Calculated properties

The 13 O atoms (those within 4 Å of the defect) at an O vacancy holding one H (charge +1; as H on metal; the missing O was bonded to 1 In, 1 Ga and 2 Zn; nearest metals Zn at 1.9 Å, Zn at 1.9 Å, In at 2.3 Å, Ga at 2.9 Å and Ga at 3.6 Å) in non-crystalline In–Ga–Zn oxide with [In]:[Ga]:[Zn] = 1:1:2 was studied in r2SCAN meta-GGA (remark: not checked against measurements; a learned potential made the glass; without the cell's charged background, about 0.2 eV higher per unit of positive charge), where its mean initial-state ΔEB(O 1s) relative to the same atoms with no defect equals 0.11 eV. the third transition state in the aqueous oxidation of the Ge-Si bond of GeH(SiH3)2-SiH3 (a cluster model of SiGe) by HO2⁻ (3 further explicit waters, etchant at 1 mol/L, multistep oxidation; at this point: Ge-O forms and O-O breaks) was studied in ωB97M-V/SMD//B3LYP-D4, where its IAO charge on the central Ge atom equals -0.49 e, its IAO partial charge of the leaving silicon atom equals 1.02 e and its Wiberg bond order (WBO) of the forming germanium–oxygen bond equals 0.10. A C atom (in C2H6Ga; bonded to 3 H and Ga; one of 2 alike) of the adsorbed product of the step O-H* + GaMe3 → O-GaMe2* + CH4 on hydroxylated α-Al2O3(0001) (15.3 bridging OH/nm²) (adsorbate coverage of 0.73 per nm²) was studied in PBEsol ΔSCF on r2SCAN+rVV10 geometries (remark: its lab check passed, but had no case like this; the product may have lower forms), where its C 1s binding energy (referenced to the vacuum level of the adsorbate-free surface, calibrated to one measured line) equals 288.31 eV. the reaction CO* → C* + O* on Ni/Si-terminated NiSi(111) precovered with 13.0 Si per nm² (A = 1.16 nm²) was studied in harmonic transition-state theory on RPBE//rev-vdW-DF2 (remark: the surface itself rearranges; the reactant is unbound in this method, so this means little), where its log10 k_fwd (s⁻¹) at 200 °C equals 2.6, its log10 k_fwd (s⁻¹) at 300 °C equals 4.3 and its log10 k_fwd (s⁻¹) at 400 °C equals 5.4. Within r2SCAN+rVV10 with HSE06 band edges, the Ge_Sb defect in orthorhombic diantimony triselenide [Pnma, #62] (Wyckoff position 4c, coordinated by 6 Se at an average distance of 2.95 Å, most favourable growth conditions, Δμ_Ge = -0.07 eV and Δμ_Sb = -0.1 eV relative to the elemental phases) (remark: not checked against measurements) is found to have a formation energy E_f of the defect with charge +3 for a Fermi level at the top of the valence band of -0.68 eV, a formation energy E_f of the defect with charge +2 for a Fermi level at the top of the valence band of 0.30 eV, a formation energy E_f of the defect with charge +1 for a Fermi level at the top of the valence band of 0.27 eV, a formation energy E_f of the defect with charge -1 for a Fermi level at the top of the valence band of 1.02 eV and a formation energy ΔEf with the Fermi level at the center of the bandgap of 0.31 eV. Within ωB97X-D3(BJ), the pre-reaction complex of the gas-phase ligand exchange TiCl4 + SiH3N(CH3)2 → Ti(N(CH3)2)Cl3 + SiH3Cl (spin singlet) is found to have a silicon–chlorine distance for the bond that the reaction forms of 3.16 Å and a silicon-chlorine bond order from Mayer analysis for the bond that the reaction forms of 0.05. The Mn_Hf defect in m-hafnium(IV) oxide (charge +2, spin 5/2, about C1 symmetry, nucleus: O with 3 Hf at 2.05 to 2.12 Å, 5.23 Å from the atom with the most spin) was studied in HSE06 hybrid DFT, where its net p-electron spin within the atom's projector augmented-wave sphere equals 0.079 electrons. Within harmonic transition-state theory on optB88-vdW//rev-vdW-DF2, SiF2CH3* dissociation to CH3* + SiF2* on NbSi2(10-12)-Si (remark: the same calculation in rev-vdW-DF2 missed its lab check on barriers) is found to have a log10 k_fwd (s⁻¹) at 200 °C of 2.0, a log10 k_fwd (s⁻¹) at 300 °C of 3.7, a log10 k_fwd (s⁻¹) at 400 °C of 5.0 and a base-10 logarithm of the per-site reverse rate constant in s⁻¹ at 300 °C and unit coverages of 4.7. Within r2SCAN meta-GGA, Ru_Ta substitutional defect in amorphous Ta75Si25 (average over sites) (remark: a learned potential made the glass) is found to have a Bader charge of Ru of -1.22 e, a volume of the Bader basin of Ru of 18.9 Å³, an atomic magnetic moment of Ru of 0.0 Bohr magnetons and a nearest-neighbor distance of Ru of 2.39 Å. Within rev-vdW-DF2, C2H4 adsorbed on Rh(211) is found to have a closest C(ads)–Rh(surf) contact of 2.11 Å, a longest C-H bond length in the adsorbate of 1.13 Å and a length of the C–C bond in the adsorbed state of 1.43 Å. Within ωB97M-V//ωB97X-D3(BJ), formation of the OH⁻ fragment ion from gas-phase Ge(OH)4⁻ by neutral loss of Ge(OH)3 (remark: not checked against measurements) is found to have a 0 K dissociation energy of 2.72 eV. Ti single atom + V_Se(top) in free-standing 1H-MoSe2 monolayer was studied in HSE06+rVV10 on r2SCAN+rVV10 geometries (remark: the same calculation in r2SCAN+rVV10 missed its lab check), where its binding energy at the most stable site, relative to the free atom (positive = bound) equals 5.16 eV, its transition-state energy for penetration relative to the free atom equals -1.59 eV, its most favorable site energy, adatom on the perfect sheet as reference equals -3.30 eV and its energy of the penetration transition state referenced to the adatom on the pristine sheet equals 0.26 eV. Within ωB97X-D3(BJ), gaseous RuO2H⁺ (triplet, rearranged, cation of: hydridodioxoruthenium) is found to have a smallest Ru–O separation of 1.620 Å and a Ru–H separation of 2.499 Å. A Si atom (bonded to O and 3 C) of intact adsorbed SiMe3(OEt) on clean TiN(100) surface (adsorbate coverage of 0.86 per nm²) was studied in PBEsol ΔSCF on r2SCAN+rVV10 geometries (remark: its lab check passed, but had no case like this; the hole is probably overscreened in this small cell), where its binding energy Eb of the silicon 2p3/2 level with respect to the Fermi energy after calibration to one experimental line equals 102.64 eV. Within harmonic transition-state theory on rev-vdW-DF2, dissociation of adsorbed SiH2OC(CH3)(CHC(CH3)(O)) into adsorbed SiHOC(CH3)(CHC(CH3)(O)) and an adsorbed H atom on the (110) surface of Mo (remark: this method missed its lab check on barriers) is found to have a log10 k_fwd (s⁻¹) at 200 °C of 13.0, a log10 k_fwd (s⁻¹) at 300 °C of 13.1, a log10 k_fwd (s⁻¹) at 400 °C of 13.1 and a base-10 logarithm of the per-site reverse rate constant in s⁻¹ at 300 °C and unit coverages of 10.6. Within a collision-limit estimate on CCSD(T)//PBE0-D3(BJ), the gas-phase reaction Ni(CO)3(NCMe) → Ni(CO)2(NCMe) + CO (NCMe: acetonitrile) (remark: not checked against measurements) is found to have a maximum possible log10 k∞ at 200 °C, k∞ in s⁻¹ of 5.3, a maximum possible log10 k∞ at 300 °C, k∞ in s⁻¹ of 7.6 and a maximum possible log10 k∞ at 400 °C, k∞ in s⁻¹ of 9.2.